Computed values

compound, space group, system, theory, PBEsol+U+V max. site moment [μ_B]
tetragonal Mn3GeS4, I4/mmm, element: Mn, PBEsol+U+V (U and V by linear response), 4.46